Compound	Space group	System	Theory	Remark	Result
Ba3As2S8	P-3m1	+0.75% biaxial strain in the (0001) plane	DD-r2SCANH	-	calculated minimum direct band gap 2.797 eV; median energy of optical transitions 7.826 eV
Fe$_{2}$CoNiGe$_{8}$	Immm, no. 71	+1.6% (010) biaxial strain	GGA-PBEsol	-	calculated band gap 0.0 eV
GaSeTe	P1, no. 1	-	r²SCAN	-	formation energy from the elements -0.3 eV per atom
ZrCo$_{2}$NiSi$_{5}$	P3m1, no. 156	-	MACE-MPA-0 (machine-learned potential)	-	softest optical mode frequency at q = 0 (negative if unstable) 73.77 cm-1
Sr$_{10}$N$_{4}$SeS$_{3}$	P1, no. 1	-2% (010) biaxial strain	HSE	-	longest S bond length in the first coordination shell 3.137 Å; (010) out-of-plane strain 1.083 %
C2H2N2O	Pnma	at 2 GPa	rVV10	doubtful: it relaxed to a cell whose proportions differ from the given one's by over 8%	average volume per atom 10 Å³ per atom
Fe$_{3}$Zn	I4/mmm, no. 139	-	RPA@PBEsol	doubtful: it includes the strain energy of another functional's geometry	formation energy from the elements 0.0 eV per atom
Mn$_{2}$IrCo$_{2}$PdGa$_{2}$	P$\bar{4}$m2, no. 115	pressure: 8 GPa	r²SCAN	-	reflectivity R(λ = 589 nm) 49.13 %; refractive index at 193 nm 1.702; optical extinction coefficient at a wavelength of 193 nm 1.990
Sc3Ga2N5	I-4m2	-3.6% biaxial strain in the (001) plane	HSE	-	calculated band gap 2.9 eV
UO$_{2}$Br	Cmcm, no. 63	-	r2SCAN+D3(BJ)	-	magnetization M 0.2 μ_B/atom
GaAl$_{6}$NP$_{6}$	Cm, no. 8	-	r2SCAN+D3(BJ)	doubtful: it includes the strain energy of another functional's geometry	formation energy from the elements -0.7 eV per atom
Mg$_{6}$Cd$_{2}$Zn$_{4}$Te$_{3}$S$_{9}$	Pm, no. 6	-	GGA-PBEsol	-	absorption edge at α = 10 μm⁻¹ 3.016 eV; reflectivity R(λ = 589 nm) 21.12 %; refractive index at 589 nm 2.695; optical extinction coefficient at a wavelength of 589 nm 0.117; refractive index at 193 nm 2.192; optical extinction coefficient at a wavelength of 193 nm 2.033
V$_{2}$Re$_{2}$Se$_{5}$Te$_{3}$	P3m1, no. 156	-	TM	doubtful: it includes the strain energy of another functional's geometry	formation energy from the elements -0.3 eV per atom
TiAu4	I4/m	-	PBEsol+DMFT	-	largest long-lived d-shell local moment in the paramagnetic state 0.339 μ_B; maximum instantaneous local moment of a d shell 1.685 μ_B; effective mass enhancement 1.290
Zr2Ti2IrCu	P4/mmm	-	r²SCAN	-	formation energy from the elements -0.4 eV per atom
HfTaV$_{2}$O$_{6}$	R3, no. 146	pressure: 15 GPa	HSE	-	calculated band gap 0.0 eV
GeSi2	P-3m1	-2.4% biaxial strain in the (0001) plane	GFN1-xTB (tight binding)	-	elastic strain energy 14.95 meV/atom; half-trace of the in-plane stress tensor (compression negative) -4.404 GPa
Ag2ZnAlTe4	Ama2	-	LDA	doubtful: it includes the strain energy of another functional's geometry	energy relative to the ordered I$\bar{4}$ structure 7.200 meV/atom
Ta$_{2}$MoWSi$_{2}$C$_{6}$	Cm, no. 8	+1.2% (001) biaxial strain	vdW-DF3-opt2	-	average DOS within approximately ±0.4 eV of the Fermi level 0.428 states/eV per atom
Hf$_{3}$Ge$_{2}$SiN$_{8}$	R3m, no. 160	-	WC	doubtful: it includes the strain energy of another functional's geometry	formation energy from the elements -1.1 eV per atom
Pb$_{2}$ZrO$_{2}$Se$_{2}$	I4/mmm, no. 139	-	SevenNet-0 (machine-learned potential)	without LO-TO splitting	ω$_{max}$(Γ) 303 cm-1
Ti$_{5}$Ru$_{3}$	P4/mmm, no. 123	-	GGA-PBEsol	-	average volume per atom 15 Å³ per atom
Pd2NiSn4	R-3m	+4.5% uniaxial strain along [1-100], other dimensions held	r²SCAN	-	average DOS within approximately ±0.2 eV of the Fermi level 0.376 states/eV per atom; elastic strain energy 17.38 meV/atom; uniaxial stress σ (positive in tension) 5.825 GPa
Ni$_{2}$AuZn	I4/mmm, no. 139	-2.25% (001) biaxial strain	LDA	doubtful: the average over energy may be far from the value at the Fermi level itself, and can even change the other way	average DOS within approximately ±0.2 eV of the Fermi level 0.906 states/eV per atom